First-principles data

## K3Rb3Bi2 (space group P-6m2, No. 187)
r²SCAN+D3(BJ) results
calculated smallest direct gap: 0.345 eV

## Na5H7Se4O18 (space group P-1, No. 2)
r²SCAN results
longest distance from Na to its first shell of neighbours: 2.924 Å

## InGaSb2 (space group Cm), +2.4% biaxial strain in the (100) plane, other dimensions held
PBEsol results
mean distance to the nearest neighbour: 2.732 Å
shortest distance from In to its first shell of neighbours: 2.825 Å
longest distance from In to its first shell of neighbours: 2.870 Å

## Co3Ni2 (space group C2/m, No. 12)
LDA (VWN) results
calculated band gap: 0.0 eV

## PbTa2O6 (space group Pnma, No. 62), +1.6% axial strain along [001] at fixed cross-section
PBEsol results
energy relative to the unstrained cell: 1.963 meV/atom
uniaxial stress, positive in tension: 3.381 GPa

## C14 Laves phase NbFe2, +2.25% shear, axes [0001] and [1-100]
PBE results
mean distance to the nearest neighbour: 2.516 Å
shortest distance from Fe to its first shell of neighbours: 2.379 Å
longest distance from Fe to its first shell of neighbours: 2.424 Å

## Rb6GaAlO6 (space group Cm, No. 8)
MACE-MPA-0 (machine-learned potential) results
remark: without LO-TO splitting
highest zone-center phonon: 656 cm-1

## Ge5SiN8 (space group Pm, No. 6)
PBE results
calculated smallest direct gap: 2.268 eV

## AlB5N3P3 (space group Amm2)
PET-OMat-S+D3(BJ) (machine-learned potential) results
remark: without LO-TO splitting
highest zone-center phonon: 1564 cm-1

## InGaAsSb (space group R3m), +3% biaxial strain in the (10-10) plane
PBE results
calculated band gap: 0.0 eV

## HfZrTi2O8 (space group Cmm2, No. 35), -1% [100] uniaxial strain
r²SCAN results
lowest optical phonon at the zone centre (negative if imaginary): -48.63 cm⁻¹

## PtSe (space group P4_2/m, No. 84)
PET-MAD-S 1.6 (machine-learned potential) results
formation energy: -0.4 eV/atom